Calculated properties

orthorhombic PbSiCSn (Pmm2), at the lattice parameters of GeSiCSn / PBEsol / avg. NN distance r_NN 2.092 Å / average distance from the Pb site to its 4 nearest neighbors 2.652 Å
NiI2 (C2/m), -2.4% uniaxial strain along [100], other dimensions held / rVV10 / avg. NN distance r_NN 2.728 Å / minimum distance from I to its nearest neighbors 2.728 Å / distance from iodine to the furthest atom in its first coordination sphere 2.766 Å
TiTaAl6 (Cmmm), +3% biaxial strain in the (001) plane, other dimensions held / LDA / avg. NN distance r_NN 2.674 Å / minimum distance from Ta to its nearest neighbors 2.678 Å / distance from tantalum to the furthest atom in its first coordination sphere 2.912 Å
trigonal lanthanum yttrium oxide (P3m1), at the lattice parameters of LaScO3 / PBE / avg. NN distance r_NN 2.294 Å / average distance from the Y site to its 4 nearest neighbors 2.202 Å
tetragonal InBP2 (P-4m2), +3% (001) biaxial strain, out-of-plane dimension fixed / PBE / avg. NN distance r_NN 2.235 Å / minimum distance from In to its nearest neighbors 2.534 Å / distance from indium to the furthest atom in its first coordination sphere 2.534 Å
rhombohedral Rb4ZnPAs (R3m), at the lattice parameters of K4ZnPAs / r2SCAN / avg. NN distance r_NN 2.871 Å / average distance from the Rb site to its first coordination shell 3.675 Å
orthorhombic hafnium nickel silicide HfNiSi2 (Pmn21), +1.5% (001) biaxial strain, out-of-plane dimension fixed / PBEsol / avg. NN distance r_NN 2.462 Å / minimum distance from Ni to its nearest neighbors 2.380 Å / distance from nickel to the furthest atom in its first coordination sphere 2.589 Å
rhombohedral iron cobalt oxide Fe3Co2O5 (R-3m), ε = -1.5% along [0001], all other strain components zero / PBEsol / avg. NN distance r_NN 2.095 Å / minimum distance from Co to its nearest neighbors 2.085 Å / distance from cobalt to the furthest atom in its first coordination sphere 2.103 Å